{"compound": "HfO2", "space_group": "Pca21", "system": "C on O's site, on the O site with 4 Hf neighbours at a mean 2.18 Å, net spin 1 μB at charge -1 and 0 μB at charge -2", "method": "DFT-r2SCAN", "remark": "such energies were too low in their lab check", "vertical emission energy for radiative electron capture at charge state -1 [eV]": 1.55, "vertical excitation energy from the defect level to the CBM, initial charge state -2 [eV]": 3.54, "vertical PL energy, valence band hole captured by the defect at q = -2 [eV]": 1.39, "vertical photoionization energy for hole emission from charge state -1 [eV]": 3.39}
{"compound": "4H-SiC", "space_group": "P6_3mc", "system": "C-site vacancy adjacent to an O atom occupying a C lattice site (VC–OC), on the hexagonal site of C and the quasi-cubic site of C, net spin 0 μB at charge +2 and 1 μB at charge +1", "method": "DFT-r2SCAN", "remark": "such energies were too low in their lab check", "vertical emission energy for radiative electron capture at charge state +2 [eV]": 1.19, "vertical excitation energy from the defect level to the CBM, initial charge state +1 [eV]": 2.25, "vertical PL energy, valence band hole captured by the defect at q = +1 [eV]": 0.36, "vertical photoionization energy for hole emission from charge state +2 [eV]": 1.41}
{"compound": "BN", "space_group": "F-43m", "system": "Fe on B's site, net spin 0 μB at charge +1 and 1 μB at charge 0, in a metastable form at charge 0", "method": "DD-r²SCAN", "remark": "a lower electronic state was found; such values missed their lab check", "vertical emission energy for radiative electron capture at charge state +1 [eV]": 3.87, "vertical excitation energy from the defect level to the CBM, initial charge state 0 [eV]": 5.09, "vertical PL energy, valence band hole captured by the defect at q = 0 [eV]": 1.59, "vertical photoionization energy for hole emission from charge state +1 [eV]": 2.81}
{"compound": "α-Al2O3", "space_group": "R-3c", "system": "Zn on Al's site, net spin 1 μB at charge 0 and 0 μB at charge -1", "method": "DFT-HSE06", "remark": "such energies were too low in their lab check", "vertical emission energy for radiative electron capture at charge state 0 [eV]": 6.19, "vertical excitation energy from the defect level to the CBM, initial charge state -1 [eV]": 7.87, "vertical PL energy, valence band hole captured by the defect at q = -1 [eV]": 0.24, "vertical photoionization energy for hole emission from charge state 0 [eV]": 1.92}
{"compound": "rutile SnO2", "space_group": "P42/mnm", "system": "Re on Sn's site, net spin 0 μB at charge +3 and 1 μB at charge +2", "method": "HISS", "remark": "such values missed their lab check", "vertical emission energy for radiative electron capture at charge state +3 [eV]": 2.24, "vertical photoionization energy for hole emission from charge state +3 [eV]": 1.81}
{"compound": "beta-Ga2O3", "system": "Ga-site vacancy adjacent to a Ca atom occupying a Ga lattice site (VGa–CaGa), on the Ga site with 4 O neighbours at a mean 1.84 Å and the Ga site with 6 O neighbours at a mean 2.00 Å, net spin 2 μB at charge +2 and 1 μB at charge +1, in a metastable form at charge +2 and +1", "method": "DD-r²SCAN", "remark": "one charge is never the lowest (negative U); the same atoms are lower as another defect; may be a broken-symmetry spin state; such values missed their lab check", "vertical emission energy for radiative electron capture at charge state +2 [eV]": 3.30}
{"compound": "ZnGaInO4", "space_group": "P2/m", "system": "In-site vacancy adjacent to a Si atom occupying a Ga lattice site (VIn–SiGa), with its cations ordered, on the In site with 6 O neighbours at a mean 2.19 Å, net spin 1 μB at charge -1 and 0 μB at charge -2", "method": "DD-r²SCAN", "remark": "such values missed their lab check", "vertical emission energy for radiative electron capture at charge state -1 [eV]": 0.83, "vertical excitation energy from the defect level to the CBM, initial charge state -2 [eV]": 3.35, "vertical PL energy, valence band hole captured by the defect at q = -2 [eV]": 0.73, "vertical photoionization energy for hole emission from charge state -1 [eV]": 3.25}
{"compound": "wurtzite GaN", "space_group": "P63mc", "system": "Li on Ga's site next to Sc on Ga's site, net spin 3 μB at charge +1 and 2 μB at charge 0", "method": "DD-r²SCAN", "remark": "the same atoms are lower as another defect; the spin is unsure; such values missed their lab check", "vertical emission energy for radiative electron capture at charge state +1 [eV]": 2.66, "vertical photoionization energy for hole emission from charge state +1 [eV]": 1.03}
{"compound": "beta-Si3N4", "system": "C atom occupying a Si lattice site adjacent to an Al atom occupying a Si lattice site (CSi–AlSi), net spin 1 μB at charge 0 and 0 μB at charge -1, in a metastable form at charge -1", "method": "DD-r²SCAN", "remark": "such values missed their lab check", "vertical emission energy for radiative electron capture at charge state 0 [eV]": 3.63, "vertical excitation energy from the defect level to the CBM, initial charge state -1 [eV]": 5.59, "vertical PL energy, valence band hole captured by the defect at q = -1 [eV]": 1.36, "vertical photoionization energy for hole emission from charge state 0 [eV]": 3.33}
{"compound": "hexagonal La2O3", "system": "O self-interstitial (O_i), net spin 1 μB at charge -1 and 0 μB at charge -2", "method": "DFT-r2SCAN", "remark": "one charge is never the lowest (negative U); such energies were too low in their lab check", "vertical emission energy for radiative electron capture at charge state -1 [eV]": 2.03}
{"compound": "bixbyite In2O3", "system": "Te atom occupying an O lattice site (TeO), net spin 0 μB at charge +4 and 1 μB at charge +3", "method": "HISS", "remark": "it has rearranged away from the named sites; one charge is never the lowest (negative U); the host also self-traps holes; such values missed their lab check", "vertical PL energy, valence band hole captured by the defect at q = +3 [eV]": 1.19}
{"compound": "monoclinic ZrO2", "space_group": "P21/c", "system": "Ga on Zr's site, net spin 2 μB at charge +1 and 1 μB at charge 0, in a metastable form at charge 0", "method": "HISS", "remark": "the same atoms are lower as another defect; such values missed their lab check", "vertical emission energy for radiative electron capture at charge state +1 [eV]": 3.34}
{"compound": "cubic Y2O3", "space_group": "Ia-3", "system": "Bi atom occupying an Y lattice site (BiY), on the Y site with 6 O neighbours at a mean 2.28 Å, net spin 1 μB at charge +1 and 0 μB at charge 0", "method": "DD-r²SCAN", "remark": "one charge is never the lowest (negative U); the host also self-traps holes; such values missed their lab check", "vertical PL energy, valence band hole captured by the defect at q = 0 [eV]": 1.29, "vertical photoionization energy for hole emission from charge state +1 [eV]": 3.50}
{"compound": "AlN", "system": "Li atom occupying an Al lattice site (LiAl), net spin 2 μB at charge 0 and 1 μB at charge -1", "method": "DFT-r2SCAN", "remark": "such energies were too low in their lab check", "vertical emission energy for radiative electron capture at charge state 0 [eV]": 3.75, "vertical excitation energy from the defect level to the CBM, initial charge state -1 [eV]": 4.71, "vertical PL energy, valence band hole captured by the defect at q = -1 [eV]": 0.20, "vertical photoionization energy for hole emission from charge state 0 [eV]": 1.16}
{"compound": "wurtzite ZnO", "space_group": "P63mc", "system": "Mo on Zn's site, net spin 1 μB at charge +3 and 2 μB at charge +2", "method": "DFT-HSE06", "remark": "such energies were too low in their lab check", "vertical emission energy for radiative electron capture at charge state +3 [eV]": 0.38, "vertical excitation energy from the defect level to the CBM, initial charge state +2 [eV]": 2.43, "vertical PL energy, valence band hole captured by the defect at q = +2 [eV]": 0.11, "vertical photoionization energy for hole emission from charge state +3 [eV]": 2.17}
{"compound": "quartz (SiO2)", "space_group": "P3_221", "system": "O-site vacancy adjacent to a Zr atom occupying a Si lattice site (VO–ZrSi), net spin 0 μB at charge +2 and 1 μB at charge +1, in a metastable form at charge +1", "method": "DFT-r2SCAN", "remark": "it has rearranged away from the named sites; one charge is never the lowest (negative U); an unsure charge correction; such energies were too low in their lab check", "vertical emission energy for radiative electron capture at charge state +2 [eV]": 1.10, "vertical excitation energy from the defect level to the CBM, initial charge state +1 [eV]": 4.19, "vertical PL energy, valence band hole captured by the defect at q = +1 [eV]": 2.42, "vertical photoionization energy for hole emission from charge state +2 [eV]": 5.51}
{"compound": "rutile TiO2", "space_group": "P4_2/mnm", "system": "Fe atom occupying a Ti lattice site (FeTi), net spin 3 μB at charge +1 and 4 μB at charge 0", "method": "DD-r²SCAN", "remark": "one charge is never the lowest (negative U); the spin is unsure; depends on the cell's size; such values missed their lab check", "vertical emission energy for radiative electron capture at charge state +1 [eV]": 1.77}
{"compound": "rhombohedral AlLaO3", "system": "Fe atom occupying an Al lattice site (FeAl), net spin 3 μB at charge +2 and 2 μB at charge +1", "method": "HISS", "remark": "the spin is unsure; such values missed their lab check", "vertical emission energy for radiative electron capture at charge state +2 [eV]": 4.44, "vertical excitation energy from the defect level to the CBM, initial charge state +1 [eV]": 6.03, "vertical PL energy, valence band hole captured by the defect at q = +1 [eV]": 0.13, "vertical photoionization energy for hole emission from charge state +2 [eV]": 1.72}
{"compound": "cubic diamond (C)", "system": "H interstitial adjacent to a C vacancy (H_i–V_C), net spin 1 μB at charge 0 and 2 μB at charge -1", "method": "DD-r²SCAN", "remark": "may be a broken-symmetry spin state; such values missed their lab check", "vertical emission energy for radiative electron capture at charge state 0 [eV]": 2.88, "vertical excitation energy from the defect level to the CBM, initial charge state -1 [eV]": 3.12, "vertical PL energy, valence band hole captured by the defect at q = -1 [eV]": 2.47, "vertical photoionization energy for hole emission from charge state 0 [eV]": 2.71}
{"compound": "Si", "system": "substitutional Ir impurity (IrSi), net spin 0 μB at charge +1 and 1 μB at charge 0", "method": "HISS", "remark": "such values missed their lab check", "vertical emission energy for radiative electron capture at charge state +1 [eV]": 0.54, "vertical excitation energy from the defect level to the CBM, initial charge state 0 [eV]": 0.88, "vertical PL energy, valence band hole captured by the defect at q = 0 [eV]": 0.54, "vertical photoionization energy for hole emission from charge state +1 [eV]": 0.88}
{"compound": "ZrSiO4", "space_group": "I4_1/amd", "system": "Zr-site vacancy (VZr), net spin 1 μB at charge +1 and 0 μB at charge 0", "method": "DFT-HSE06", "remark": "such energies were too low in their lab check", "vertical emission energy for radiative electron capture at charge state +1 [eV]": 3.84, "vertical photoionization energy for hole emission from charge state +1 [eV]": 2.62}
{"compound": "MgO", "system": "Cr atom occupying a Mg lattice site (CrMg), net spin 3 μB at charge +1 and 4 μB at charge 0", "method": "DFT-r2SCAN", "remark": "such energies were too low in their lab check", "vertical emission energy for radiative electron capture at charge state +1 [eV]": 0.07, "vertical excitation energy from the defect level to the CBM, initial charge state 0 [eV]": 3.20, "vertical PL energy, valence band hole captured by the defect at q = 0 [eV]": 2.49, "vertical photoionization energy for hole emission from charge state +1 [eV]": 5.62}
{"compound": "Si2N2O", "space_group": "Cmc21", "system": "Bi on Si's site, net spin 0 μB at charge +1 and 1 μB at charge 0", "method": "HISS", "remark": "such values missed their lab check", "vertical emission energy for radiative electron capture at charge state +1 [eV]": 3.57, "vertical excitation energy from the defect level to the CBM, initial charge state 0 [eV]": 6.31, "vertical PL energy, valence band hole captured by the defect at q = 0 [eV]": 1.12, "vertical photoionization energy for hole emission from charge state +1 [eV]": 3.86}
{"compound": "CuAu-I ordered InGaAs2", "space_group": "P-4m2", "system": "Ag on Ga's site, net spin 0 μB at charge 0 and 1 μB at charge -1", "method": "DFT-HSE06", "remark": "the spin is unsure; such energies were too low in their lab check", "vertical emission energy for radiative electron capture at charge state 0 [eV]": 0.45, "vertical excitation energy from the defect level to the CBM, initial charge state -1 [eV]": 0.55, "vertical PL energy, valence band hole captured by the defect at q = -1 [eV]": 0.08, "vertical photoionization energy for hole emission from charge state 0 [eV]": 0.18}
{"compound": "zinc-blende GaAs", "space_group": "F-43m", "system": "Ga on As's site next to a vacancy of As, net spin 1 μB at charge -2 and 0 μB at charge -3, in a metastable form at charge -2", "method": "DFT-HSE06", "remark": "one charge is never the lowest (negative U); the same atoms are lower as another defect; such energies were too low in their lab check", "vertical emission energy for radiative electron capture at charge state -2 [eV]": 0.16, "vertical excitation energy from the defect level to the CBM, initial charge state -3 [eV]": 0.54, "vertical PL energy, valence band hole captured by the defect at q = -3 [eV]": 0.81, "vertical photoionization energy for hole emission from charge state -2 [eV]": 1.19}